DFT results

r²SCAN run on hafnium zirconium chromium nitride HfZrCrN3 in P3m1, neutral N self-interstitial (N(i)), pure-element reservoirs, 36-atom supercell (remark: doubtful: it includes the strain energy of another functional's geometry) finished: defect formation enthalpy ΔHf = 2.65 eV
SevenNet-0+D3(BJ) (machine-learned potential) run on SrSO3 in P2_1/m, neutral Li interstitial (Li(i)), pure-element reservoirs, 30-atom supercell finished: defect formation enthalpy ΔHf = -0.89 eV
GGA-PBE run on In3Al2AsSb4 in Cm, neutral Sb-on-In antisite (site 3 of 3), 30-atom cell, from the pure elements (remark: doubtful) finished: defect formation enthalpy ΔHf = 1.05 eV
PET-OMat-S (machine-learned potential) run on CuZrSiP in P4/nmm, neutral Si-on-Cu antisite (Si(Cu)), pure-element reservoirs, 32-atom supercell finished: defect formation enthalpy ΔHf = 1.72 eV